Calculated properties

| crystal | case | functional | remark | a_iso(¹⁴N) [MHz] | ¹⁴N anisotropic hyperfine constant b (A∥ = a + 2b) [MHz] |
|---|---|---|---|---|---|
| aluminium nitride | substitutional Ru impurity at the Al site, charge +2, spin 1/2, about Cs symmetry, nucleus: N with 1 Ru at 1.89 Å and 3 Al at 1.95 to 1.97 Å, 1.89 Å from the atom with the most spin, mean of 2 alike | r2SCAN on HSE06 geometries | in a test radical the isotropic part was over 25% off the all-electron value | 1.69 | 3.34 |